DFT results

| formula | space group | case | functional | remark | result |
|---|---|---|---|---|---|
| double perovskite Ba2LuNbO6 | - | electrons in the conduction band | HSE06 + spin-orbit coupling | - | Seebeck coefficient α for a doping density of 1e+18/cm³ at 300 K -642 uV/K; Seebeck coefficient α for a doping density of 1e+19/cm³ at 300 K -445 uV/K; Seebeck coefficient α for a doping density of 1e+20/cm³ at 300 K -255 uV/K; Seebeck coefficient α for a doping density of 1e+21/cm³ at 300 K -89 uV/K |
| AgBS2 | I-42d | holes | r2SCAN + spin-orbit coupling | - | Seebeck coefficient α for a doping density of 1e+18/cm³ at 300 K 664 uV/K; Seebeck coefficient α for a doping density of 1e+19/cm³ at 300 K 466 uV/K; Seebeck coefficient α for a doping density of 1e+20/cm³ at 300 K 274 uV/K; Seebeck coefficient α for a doping density of 1e+21/cm³ at 300 K 111 uV/K |
| ScTaO4 | P21/c, No. 14 | holes | r2SCAN + spin-orbit coupling | - | Seebeck coefficient α for a doping density of 1e+18/cm³ at 300 K 605 uV/K; Seebeck coefficient α for a doping density of 1e+19/cm³ at 300 K 408 uV/K; Seebeck coefficient α for a doping density of 1e+20/cm³ at 300 K 215 uV/K; Seebeck coefficient α for a doping density of 1e+21/cm³ at 300 K 67 uV/K |
| BaSnO2 | P21/c, No. 14 | holes | r2SCAN + spin-orbit coupling | - | Seebeck coefficient α for a doping density of 1e+18/cm³ at 300 K 556 uV/K; Seebeck coefficient α for a doping density of 1e+19/cm³ at 300 K 359 uV/K; Seebeck coefficient α for a doping density of 1e+20/cm³ at 300 K 169 uV/K; Seebeck coefficient α for a doping density of 1e+21/cm³ at 300 K 43 uV/K |
| CaRu2P2 | I4/mmm, No. 139 | electrons in the conduction band | HSE06 + spin-orbit coupling | - | Seebeck coefficient α for a doping density of 1e+18/cm³ at 300 K -1 uV/K; Seebeck coefficient α for a doping density of 1e+19/cm³ at 300 K -1 uV/K; Seebeck coefficient α for a doping density of 1e+20/cm³ at 300 K -1 uV/K; Seebeck coefficient α for a doping density of 1e+21/cm³ at 300 K -1 uV/K |
| LiBeBO3 | P-1 | electrons | HSE06 + spin-orbit coupling | - | Seebeck coefficient α for a doping density of 1e+18/cm³ at 300 K -440 uV/K; Seebeck coefficient α for a doping density of 1e+19/cm³ at 300 K -246 uV/K; Seebeck coefficient α for a doping density of 1e+20/cm³ at 300 K -89 uV/K; Seebeck coefficient α for a doping density of 1e+21/cm³ at 300 K -38 uV/K |
| ZnWO4 | P21/c, No. 14 | electrons in the conduction band | HSE06 + spin-orbit coupling | - | Seebeck coefficient α for a doping density of 1e+18/cm³ at 300 K -499 uV/K; Seebeck coefficient α for a doping density of 1e+19/cm³ at 300 K -305 uV/K; Seebeck coefficient α for a doping density of 1e+20/cm³ at 300 K -136 uV/K; Seebeck coefficient α for a doping density of 1e+21/cm³ at 300 K -23 uV/K |
| SrNiC2 | Amm2 | electrons | HSE06 + spin-orbit coupling | - | Seebeck coefficient α for a doping density of 1e+18/cm³ at 300 K -559 uV/K; Seebeck coefficient α for a doping density of 1e+19/cm³ at 300 K -362 uV/K; Seebeck coefficient α for a doping density of 1e+20/cm³ at 300 K -177 uV/K; Seebeck coefficient α for a doping density of 1e+21/cm³ at 300 K -60 uV/K |
| thortveitite-type Ca2As2O7 | - | holes | HSE06 + spin-orbit coupling | - | Seebeck coefficient α for a doping density of 1e+18/cm³ at 300 K 716 uV/K; Seebeck coefficient α for a doping density of 1e+19/cm³ at 300 K 518 uV/K; Seebeck coefficient α for a doping density of 1e+20/cm³ at 300 K 322 uV/K; Seebeck coefficient α for a doping density of 1e+21/cm³ at 300 K 143 uV/K |
| Sr2ScTaS6 | P21/c, No. 14 | holes | HSE06 + spin-orbit coupling | - | Seebeck coefficient α for a doping density of 1e+18/cm³ at 300 K 458 uV/K; Seebeck coefficient α for a doping density of 1e+19/cm³ at 300 K 266 uV/K; Seebeck coefficient α for a doping density of 1e+20/cm³ at 300 K 109 uV/K; Seebeck coefficient α for a doping density of 1e+21/cm³ at 300 K 48 uV/K |
| LiGaBr4 | P21/c, No. 14 | holes | r2SCAN + spin-orbit coupling | - | Seebeck coefficient α for a doping density of 1e+18/cm³ at 300 K 626 uV/K; Seebeck coefficient α for a doping density of 1e+19/cm³ at 300 K 429 uV/K; Seebeck coefficient α for a doping density of 1e+20/cm³ at 300 K 243 uV/K; Seebeck coefficient α for a doping density of 1e+21/cm³ at 300 K 96 uV/K |
| α-Na2MgPb | - | electrons in the conduction band | HSE06 + spin-orbit coupling | - | Seebeck coefficient α for a doping density of 1e+18/cm³ at 300 K 3 uV/K; Seebeck coefficient α for a doping density of 1e+19/cm³ at 300 K 3 uV/K; Seebeck coefficient α for a doping density of 1e+20/cm³ at 300 K -11 uV/K; Seebeck coefficient α for a doping density of 1e+21/cm³ at 300 K -33 uV/K |
| HoRh3C | Pm-3m, No. 221 | holes | r2SCAN + spin-orbit coupling | The undoped crystal's own electrons and holes change the coefficient by 10 μV/K or more up to 10²⁰ per cm³ at 300 K, up to 10²¹ at 600 K and up to 10²¹ at 900 K, and the second set's often at heavier doping and lower temperature too. Those values, of which some even have their sign reversed, hang on the overlap, and on giving electrons and holes the same relaxation time. r2SCAN can close a real gap. In the DFT code and without spin-orbit coupling, HSE06 gives these bands no gap | Seebeck coefficient α for a doping density of 1e+18/cm³ at 300 K -10 uV/K; Seebeck coefficient α for a doping density of 1e+19/cm³ at 300 K -10 uV/K; Seebeck coefficient α for a doping density of 1e+20/cm³ at 300 K -9 uV/K; Seebeck coefficient α for a doping density of 1e+21/cm³ at 300 K 24 uV/K |
| Cu2MgS2 | P-3m1, No. 164 | electrons in the conduction band | r2SCAN + spin-orbit coupling | - | Seebeck coefficient α for a doping density of 1e+18/cm³ at 300 K -286 uV/K; Seebeck coefficient α for a doping density of 1e+19/cm³ at 300 K -116 uV/K; Seebeck coefficient α for a doping density of 1e+20/cm³ at 300 K -31 uV/K |
| MgCdSe2 | R3m | holes | r2SCAN + spin-orbit coupling | - | Seebeck coefficient α for a doping density of 1e+18/cm³ at 300 K 480 uV/K; Seebeck coefficient α for a doping density of 1e+19/cm³ at 300 K 289 uV/K; Seebeck coefficient α for a doping density of 1e+20/cm³ at 300 K 141 uV/K; Seebeck coefficient α for a doping density of 1e+21/cm³ at 300 K 48 uV/K |
| WO3 | Im-3 | electrons | r2SCAN + spin-orbit coupling | The undoped crystal's own electrons and holes change the coefficient by 10 μV/K or more up to 10¹⁸ per cm³ at 900 K, and the second set's often at heavier doping and lower temperature too. Those values hang on the gap, and on giving electrons and holes the same relaxation time. r2SCAN usually makes a gap too narrow. HSE06 gives these bands a gap of 1.89 eV | Seebeck coefficient α for a doping density of 1e+18/cm³ at 300 K -423 uV/K; Seebeck coefficient α for a doping density of 1e+19/cm³ at 300 K -235 uV/K; Seebeck coefficient α for a doping density of 1e+20/cm³ at 300 K -113 uV/K; Seebeck coefficient α for a doping density of 1e+21/cm³ at 300 K -45 uV/K |
| Hg2OCl | C2/c, No. 15 | electrons in the conduction band | HSE06 + spin-orbit coupling | - | Seebeck coefficient α for a doping density of 1e+18/cm³ at 300 K -616 uV/K; Seebeck coefficient α for a doping density of 1e+19/cm³ at 300 K -418 uV/K; Seebeck coefficient α for a doping density of 1e+20/cm³ at 300 K -225 uV/K; Seebeck coefficient α for a doping density of 1e+21/cm³ at 300 K -58 uV/K |
| MgTiF6 | R-3 | electrons | HSE06 + spin-orbit coupling | The electrons are so heavy that they may hop rather than move in bands, which the calculation assumes | Seebeck coefficient α for a doping density of 1e+18/cm³ at 300 K -904 uV/K; Seebeck coefficient α for a doping density of 1e+19/cm³ at 300 K -706 uV/K; Seebeck coefficient α for a doping density of 1e+20/cm³ at 300 K -507 uV/K; Seebeck coefficient α for a doping density of 1e+21/cm³ at 300 K -308 uV/K |
| In4SeS3 | Pmn21, No. 31 | electrons in the conduction band | r2SCAN + spin-orbit coupling | The undoped crystal's own electrons and holes change the coefficient by 10 μV/K or more up to 10¹⁸ per cm³ at 900 K, and the second set's often at heavier doping and lower temperature too. Those values hang on the gap, and on giving electrons and holes the same relaxation time. r2SCAN usually makes a gap too narrow. HSE06 gives these bands a gap of 1.48 eV | Seebeck coefficient α for a doping density of 1e+18/cm³ at 300 K -407 uV/K; Seebeck coefficient α for a doping density of 1e+19/cm³ at 300 K -217 uV/K; Seebeck coefficient α for a doping density of 1e+20/cm³ at 300 K -72 uV/K |
| CaCu2Si2 | I4/mmm | electrons | r2SCAN + spin-orbit coupling | The undoped crystal's own electrons and holes change the coefficient by 10 μV/K or more up to 10²¹ per cm³ at 300 K, up to 10²¹ at 600 K and up to 10²¹ at 900 K, and the second set's often at heavier doping and lower temperature too. Those values, of which some even have their sign reversed, hang on the overlap, and on giving electrons and holes the same relaxation time. r2SCAN can close a real gap | Seebeck coefficient α for a doping density of 1e+18/cm³ at 300 K 1 uV/K; Seebeck coefficient α for a doping density of 1e+19/cm³ at 300 K 1 uV/K; Seebeck coefficient α for a doping density of 1e+20/cm³ at 300 K 1 uV/K; Seebeck coefficient α for a doping density of 1e+21/cm³ at 300 K 2 uV/K |
| C16H8Cl2Cu2N4O2 | P-1, No. 2 | electrons in the conduction band | HSE06 + spin-orbit coupling | The electrons are so heavy that they may hop rather than move in bands, which the calculation assumes | Seebeck coefficient α for a doping density of 1e+18/cm³ at 300 K -668 uV/K; Seebeck coefficient α for a doping density of 1e+19/cm³ at 300 K -470 uV/K; Seebeck coefficient α for a doping density of 1e+20/cm³ at 300 K -272 uV/K; Seebeck coefficient α for a doping density of 1e+21/cm³ at 300 K -73 uV/K |
| Ba2MgH6 | P-3m1, No. 164 | electrons in the conduction band | HSE06 + spin-orbit coupling | - | Seebeck coefficient α for a doping density of 1e+18/cm³ at 300 K -485 uV/K; Seebeck coefficient α for a doping density of 1e+19/cm³ at 300 K -293 uV/K; Seebeck coefficient α for a doping density of 1e+20/cm³ at 300 K -135 uV/K; Seebeck coefficient α for a doping density of 1e+21/cm³ at 300 K -55 uV/K |
| TiNb2O7 | Cm, No. 8 | electrons in the conduction band | r2SCAN + spin-orbit coupling | - | Seebeck coefficient α for a doping density of 1e+18/cm³ at 300 K -504 uV/K; Seebeck coefficient α for a doping density of 1e+19/cm³ at 300 K -309 uV/K; Seebeck coefficient α for a doping density of 1e+20/cm³ at 300 K -133 uV/K; Seebeck coefficient α for a doping density of 1e+21/cm³ at 300 K -12 uV/K |
| YAl3C3 | P63/mmc, No. 194 | electrons in the conduction band | r2SCAN + spin-orbit coupling | The undoped crystal's own electrons and holes change the coefficient by 10 μV/K or more up to 10¹⁸ per cm³ at 300 K, up to 10¹⁹ at 600 K and up to 10²⁰ at 900 K, and the second set's often at heavier doping and lower temperature too. Those values hang on the gap, and on giving electrons and holes the same relaxation time. r2SCAN usually makes a gap too narrow. HSE06 gives these bands a gap of 0.60 eV | Seebeck coefficient α for a doping density of 1e+18/cm³ at 300 K -432 uV/K; Seebeck coefficient α for a doping density of 1e+19/cm³ at 300 K -278 uV/K; Seebeck coefficient α for a doping density of 1e+20/cm³ at 300 K -110 uV/K; Seebeck coefficient α for a doping density of 1e+21/cm³ at 300 K -33 uV/K |
| AgC5O3NH4S | C2, No. 5 | electrons in the conduction band | HSE06 + spin-orbit coupling | - | Seebeck coefficient α for a doping density of 1e+18/cm³ at 300 K -722 uV/K; Seebeck coefficient α for a doping density of 1e+19/cm³ at 300 K -524 uV/K; Seebeck coefficient α for a doping density of 1e+20/cm³ at 300 K -325 uV/K; Seebeck coefficient α for a doping density of 1e+21/cm³ at 300 K -128 uV/K |
| AgPtAsS2 | Cmc21, No. 36 | holes | r2SCAN + spin-orbit coupling | The undoped crystal's own electrons and holes change the coefficient by 10 μV/K or more up to 10¹⁸ per cm³ at 300 K, up to 10¹⁹ at 600 K and up to 10²⁰ at 900 K, and the second set's often at heavier doping and lower temperature too. Those values, of which some even have their sign reversed, hang on the gap, and on giving electrons and holes the same relaxation time. r2SCAN usually makes a gap too narrow. HSE06 gives these bands a gap of 0.69 eV | Seebeck coefficient α for a doping density of 1e+18/cm³ at 300 K 354 uV/K; Seebeck coefficient α for a doping density of 1e+19/cm³ at 300 K 243 uV/K; Seebeck coefficient α for a doping density of 1e+20/cm³ at 300 K 86 uV/K; Seebeck coefficient α for a doping density of 1e+21/cm³ at 300 K 41 uV/K |
| Y(SeO3)F | P21/m, No. 11 | electrons in the conduction band | HSE06 + spin-orbit coupling | - | Seebeck coefficient α for a doping density of 1e+18/cm³ at 300 K -588 uV/K; Seebeck coefficient α for a doping density of 1e+19/cm³ at 300 K -390 uV/K; Seebeck coefficient α for a doping density of 1e+20/cm³ at 300 K -200 uV/K; Seebeck coefficient α for a doping density of 1e+21/cm³ at 300 K -62 uV/K |
| Li2Nb4O11 | C2/c, No. 15 | electrons in the conduction band | r2SCAN + spin-orbit coupling | - | Seebeck coefficient α for a doping density of 1e+18/cm³ at 300 K -641 uV/K; Seebeck coefficient α for a doping density of 1e+19/cm³ at 300 K -443 uV/K; Seebeck coefficient α for a doping density of 1e+20/cm³ at 300 K -249 uV/K; Seebeck coefficient α for a doping density of 1e+21/cm³ at 300 K -70 uV/K |
| Sc4GeTe4 | C2/m, No. 12 | electrons in the conduction band | HSE06 + spin-orbit coupling | - | Seebeck coefficient α for a doping density of 1e+18/cm³ at 300 K -21 uV/K; Seebeck coefficient α for a doping density of 1e+19/cm³ at 300 K -22 uV/K; Seebeck coefficient α for a doping density of 1e+20/cm³ at 300 K -27 uV/K; Seebeck coefficient α for a doping density of 1e+21/cm³ at 300 K -23 uV/K |
| YbClF | P4/nmm | electrons | HSE06 + spin-orbit coupling | - | Seebeck coefficient α for a doping density of 1e+18/cm³ at 300 K -412 uV/K; Seebeck coefficient α for a doping density of 1e+19/cm³ at 300 K -221 uV/K; Seebeck coefficient α for a doping density of 1e+20/cm³ at 300 K -73 uV/K |
| Ba4BiPO | I4mm, No. 107 | electrons in the conduction band | HSE06 + spin-orbit coupling | - | Seebeck coefficient α for a doping density of 1e+18/cm³ at 300 K -343 uV/K; Seebeck coefficient α for a doping density of 1e+19/cm³ at 300 K -161 uV/K; Seebeck coefficient α for a doping density of 1e+20/cm³ at 300 K -52 uV/K |
| SrHfGeO5 | C2/c, No. 15 | holes | HSE06 + spin-orbit coupling | - | Seebeck coefficient α for a doping density of 1e+18/cm³ at 300 K 680 uV/K; Seebeck coefficient α for a doping density of 1e+19/cm³ at 300 K 482 uV/K; Seebeck coefficient α for a doping density of 1e+20/cm³ at 300 K 286 uV/K; Seebeck coefficient α for a doping density of 1e+21/cm³ at 300 K 95 uV/K |